Simulation summary

formula & symmetry & theory & VRH shear modulus G [GPa] & E$_{Hill}$ [GPa] & elastic modulus C$_{11}$ [GPa] & elastic modulus C$_{12}$ [GPa] & elastic modulus C$_{13}$ [GPa] & elastic modulus C$_{33}$ [GPa] \\
\hline
Ga2GeSe & I-42d & PET-OMAD-S (machine-learned potential) & 27.65 & 70.95 & 78.69 & 44.13 & 41.06 & 80.62 \\